First-principles data

Formula	Symmetry	System	Theory	Remark	Result
the reaction Al(iPr-amd)(CH3)* → Al(iPr-amd)* + CH3* on Al-terminated Ni2Al3(10-11)	-	iPr-amd: N,N'-diisopropylacetamidinate	RPBE//rev-vdW-DF2	this method puts whole depositions too far uphill	energy of reaction with all species adsorbed separately 0.30 eV
amorphous In-Zn-O with In:Zn = 5:1	-	metal with a share of the trapped electrons at interstitial H (charge -1; with two electrons trapped on metals)	r2SCAN ΔSCF	not checked against measurements; a learned potential made the glass; without the cell's charged background, about 0.2 eV higher per unit of positive charge; most sites may ionize in a larger cell; some sites aren't minima in HSE06; most sites include a lasting rearrangement of the glass; most sites are probably less stable than at charge +1	avg. ΔBE(In 3d) (44 In sites, vs. mean In BE of the defect-free film) -0.35 eV; minimum In 3d core-level binding-energy shift over 44 In sites (relative to the In mean in the defect-free film) -0.76 eV; In 3d core-level binding energy shift relative to the In average in the defect-free film (maximum over 44 sites where the atom is In) 0.09 eV; average In 3d chemical shift for indium bonded to 3 O (13 sites, relative to the mean indium binding energy in the defect-free film) -0.31 eV; average In 3d chemical shift for indium bonded to 4 O (17 sites, relative to the mean indium binding energy in the defect-free film) -0.36 eV; average In 3d chemical shift for indium bonded to 5 O (14 sites, relative to the mean indium binding energy in the defect-free film) -0.37 eV
wurtzite AlN	-	K_Al, net spin 1 μB at charge -1 and 0 μB at charge -2	DD-r2SCAN	-	configuration coordinate displacement ΔQ for the -1/-2 transition 1.85 amu^½ Å; largest shift in atomic position between the relaxed -1 and -2 charge states 0.20 Å
amorphous mixed oxide of indium, gallium and zinc in the atomic proportions 5:1:3	-	O atom (bonded to 2 In and 1 Zn; 2.55 Å from the defect) at an O vacancy with one H 2.4 Å away (charge -1; as H on metal; the missing O was bonded to 2 In, 1 Ga and 1 Zn; the metals nearest to the vacant site are In at 1.5 Å, In at 1.8 Å, Zn at 2.6 Å, Ga at 2.9 Å and Zn at 3.7 Å)	LAK on r2SCAN geometries	such values missed their lab check; a learned potential made the glass; it may ionize in a larger cell; metals trap two of the electrons, and in HSE06 such forms are almost never as stable as charge +1	nuclear quadrupole coupling constant C_Q of ¹⁷O 4.70 MHz
hydroxylated anatase TiO2(001) at a terminal OH coverage of 4.7 nm⁻²	-	surface O atom (bonded to Ti, and to Ta of the adsorbate; accepting an H bond from O; 0.1 Å above the adsorbate-free surface's top heavy atom) beside the adsorbed product of the step O-H* + Ta(NMe2)5 → O-Ta(NMe2)4* + HNMe2, coverage 0.78 per nm²	r2SCAN ΔSCF on r2SCAN+rVV10 geometries	its lab check passed, but had no case like this; the real surface's full reconstruction is left out; the product may have lower forms	O 1s BE (vs. E_vac of the adsorbate-free surface, one-point calibration to experiment) 535.49 eV; O 1s CLS relative to the substrate component -0.16 eV; initial-state term of ΔE_B(O 1s) relative to the substrate line -0.38 eV; O 1s final-state shift vs. the substrate line 0.22 eV
first intermediate in the aqueous cleavage of the Si-N bond of Si(OSiH3)(NH2)2-NHSiH3 (a cluster model of silicon oxynitride) by H3PO4 with H3O⁺	-	3 further explicit waters, etchant at 1 mol/L, its parts already together, associative path; at this point: adduct	B3LYP-D4/C-PCM	-	Si–N distance to the leaving group 1.730 Å
neutral Si–N hydrolysis of Si(NH2)3-NH2 (Si3N4 cluster model) in water	-	1 further explicit water, in pure water, associative path	PBE0-D3(BJ)/SMD//B3LYP-D4	this method missed its lab check; ωB97M-V's Si-N barriers are far below those from measured etch rates	largest free energy barrier at 25 °C measured from the reactants or any preceding minimum 83.7 kJ/mol; log10(k_Eyring/s⁻¹) per bond at 25 °C in pure water -1.9
V2N	#162	F bound to the N vacancy, the lowest of the inequivalent N sites, F next to 6 V, including the vacancy's formation, F taken from HF with release of H2, removed N referred to the pure element	PBEsol on rescaled r2SCAN geometries	not checked against measurements	E_sol (no ZPE) 5.12 eV; solution energy with zero-point vibrational energy (ZPVE) evaluated at the r2SCAN level 5.07 eV
amorphous mixed oxide of indium, gallium and zinc in the atomic proportions 3:2:1	-	Ga atom (bonded to 6 O; 3.90 Å from the defect) at an O vacancy holding one H (charge -1; as H on metal; the missing O was bonded to 1 In, 2 Ga and 1 Zn; nearest metals Ga at 1.8 Å, In at 1.9 Å, Ga at 2.3 Å, Zn at 2.3 Å and Ga at 3.5 Å)	r2SCAN	not checked against measurements; a learned potential made the glass; metals trap two of the electrons, and in HSE06 such forms are almost never as stable as charge +1; without the cell's charged background, about 0.2 eV higher per unit of positive charge; with the core hole its sign may differ	initial-state Ga 1s core-level shift (CLS) from the mean Ga binding energy in the defect-free film -0.15 eV; initial-state Ga 1s core-level binding energy shift relative to the same atom in the defect-free structure -0.03 eV
OH-terminated α-cristobalite SiO2(101) bearing 4.9 single Si–OH groups per square nanometer	-	O atom (in C9H17N2O3Zr; bonded to H and O; donating an H bond to O) of the adsorbed product of the step O-Zr(C5H5)(NMe2)2* + O3 → O-Zr(C5H5)(NMe2)(NMeCH2-OOOH)* (earlier: ZrCp(NMe2)3 binds at O-H and loses NMe2 as HNMe2), coverage 0.61 per nm²	r2SCAN on r2SCAN+rVV10 geometries	the product may have lower forms; less sure, as electrons probably drifted into a level that the hole pulls down	Bader charge of O with the core hole (hole charge included) -0.40 e; extra electrons in the adsorbate's Bader volumes with the core hole relative to the ground state (overestimate of charge transfer) 0.10
AbC BcA-stacked SnSSe/SnS2 heterobilayer with SnSSe on top, ordered S-Sn-Se from the bottom	-	sites lettered from the bottom, anions in capitals, strained to a common lattice	r2SCAN+rVV10	not checked against measurements	computed band-gap energy 1.07 eV
precursor complex in the gas-phase ligand metathesis of TiH3Cl with SiH4 giving TiH4 and SiH3Cl	-	singlet	r2SCAN-D4//ωB97X-D3(BJ)	not checked against measurements	ΔH(298 K) relative to separated reactants -41.2 kJ/mol
C	Fd-3m	interstitial Cu, in the growth that favours it most, with chemical potentials relative to the elements of 0 eV for Cu	r2SCAN with HSE06 band edges	a lower state may be missing; not checked against measurements	formation energy at the VBM for charge state -1 21.98 eV
amorphous Ga-Zn-O with Ga:Zn = 5:1	-	H atom (neighbours Ga at 1.62 Å (which has 3 O), Ga at 1.79 Å (4 O); nearest O at 2.54 and 2.55 Å) at an O vacancy holding one H (charge -1; as H on metal; the missing O was bonded to 3 Ga; nearest metals Ga at 1.8 Å, Ga at 1.8 Å, Ga at 2.5 Å, Ga at 3.4 Å and Ga at 3.7 Å)	HSE06 on r2SCAN geometries	such values missed their lab check, which had only other elements; a learned potential made the glass; metals trap two of the electrons	²H C_Q 0.086 MHz; electric field gradient asymmetry parameter 0.15
gaseous BS	-	name: boron monosulfide	binary-encounter-Bethe (BEB) theory on G0W0 levels//ωB97X-D3(BJ)	not checked against measurements	electron-impact ionisation rate coefficient for Maxwellian electrons at kT = 2 eV 1.5e-16 m³/s; electron-impact ionisation rate coefficient for Maxwellian electrons at kT = 3 eV 1.4e-15 m³/s; electron-impact ionisation rate coefficient for Maxwellian electrons at kT = 5 eV 9.1e-15 m³/s; electron-impact ionisation rate coefficient for Maxwellian electrons at kT = 10 eV 4.5e-14 m³/s
fluorite CaF2	-	Co_i diffusion, path: the lowest for long-range travel, charge +1	r2SCAN	the supercell may bias an open shell's anisotropy; not checked against measurements	E_m(ΔV/V_0 = -1.5%, hydrostatic strain) 1.928 eV; E_m(ΔV/V_0 = +1.5%, hydrostatic strain) 1.689 eV; E_m at -2% biaxial (001) in-plane strain, most favourable orientation 1.978 eV; E_m at +2% biaxial (001) in-plane strain, most favourable orientation 1.541 eV; lowest migration barrier over all orientations with uniaxial stress along [110] giving -1% strain 1.770 eV; lowest migration barrier over all orientations with uniaxial stress along [110] giving +1% strain 1.723 eV
reactant complex of the gas-phase abstraction Cu(P(CH3)3)(acac) + CH3 → Cu(CH3C(O)CHC(CH2)O)(P(CH3)3) + CH4	-	doublet; acac: acetylacetonate	ωB97X-D3(BJ)	-	ΔS with respect to the free reactants at 298 K and 1 bar -146.6 J/(mol K); internuclear distance R(Cu–C) of the additional bond between the two reactant fragments 1.99 Å; Mayer bond index of the additional Cu–C bond joining the two reactants 0.89; q_Hirshfeld (first reactant fragment) 0.28 e; net spin population (α − β) on the first reactant moiety 0.74
BAs	#216	C_As at the As core of the 90° Shockley partial dislocation, Burgers vector 1/6⟨112⟩, line along ⟨110⟩, glide plane (111), core structure: glide set, with the double-period reconstruction, one defect per 13.5 Å of line	r2SCAN	this method missed its lab check in Si; the clean dislocation would itself be charged; includes the potential of a charged line, which depends on the cell	dislocation binding energy of the defect with charge -1, positive if attractive 1.25 eV
h-BN	#194	Mg_B-C_B pair, at the measured lattice, charge 0, C1 symmetry	HSE06	-	length of the shortest C–N bond at the defect center 1.300 Å
reaction 1/2 Co2(CO)8(g) + 2 O2(g) → Co(s) + 4 CO2(g)	-	-	optB88-vdW//rev-vdW-DF2	this method missed its lab check, putting depositions too far uphill	ΔE_rxn (electronic) -9.45 eV; reaction free energy at 200 °C with each gas at 1 bar -10.05 eV; reaction free energy at 300 °C with each gas at 1 bar -10.19 eV; reaction free energy at 400 °C with each gas at 1 bar -10.33 eV
RhO(CH2CHCHCH2)* → Rh(CH2CHCHCH2)* + O* on Rh(100)	-	-	RPBE//rev-vdW-DF2	this method puts whole depositions too far uphill	energy of reaction with all species adsorbed separately -0.18 eV
ordinary Si–O bond in the vicinity of the interface of amorphous Y2O3 on amorphous SiO2	-	0.7 Å into the amorphous SiO2 from interface 1, total charge 0, reaction: among the atoms of Si-O + a free H atom, a step that breaks Y-O, Y-O and Si-O and forms Y-O, Y-O, Y-O and O-H	HSE06 + transition-state theory with a kT/h prefactor	one path at one site in one model; a more direct path may be much lower; an end point may not be fully relaxed; may include a change elsewhere in the stack; not checked against measurements	log₁₀ of the forward reaction rate (s⁻¹) including zero-point energy at 125 °C -0.5; log₁₀ of the forward reaction rate (s⁻¹) including zero-point energy at 400 °C 5.2; log10(k_rev/s⁻¹) with zero-point energy correction at 125 °C -5.9; log10(k_rev/s⁻¹) with zero-point energy correction at 400 °C 2.0
interfacial As dangling bond backed by three Ga, with Cl added, in HfO2/GaAs(110)	-	1.1 Å into the GaAs from interface 2, the lower (110) face of GaAs against HfO2	HSE06	one site in one model; the passivant doesn't stay bonded at the defect; the defect moves or rebonds away from this site; its depth differs with its charge	M_tot (spin) for charge state -1 1 Bohr magnetons; shortest interatomic distance from the Cl atom to a bonded neighbour, Hf, charge state -1 2.543 Å; intrinsic atomic orbital charge, Cl atom, q = -1 -0.32 e; largest atomic Hirshfeld spin population, on As, charge state -1 0.64 Bohr magnetons
zinc-blende GaAs	F-43m	As on Ga's site next to O on As's site, charge 0, spin 1/2, about C3v symmetry, nucleus: O with 3 Ga at 1.98 Å, part of the defect, 3.11 Å from the atom with the most spin	HSE06	this charge is never the stable one; the cell is far too small for this state	smallest-magnitude principal value of the ¹⁷O hyperfine tensor -175 MHz; principal component of A(¹⁷O) with the second-largest magnitude -175 MHz; ¹⁷O A-tensor eigenvalue of largest magnitude -180 MHz; core-polarization contribution to the ¹⁷O isotropic hyperfine coupling constant -4.90 MHz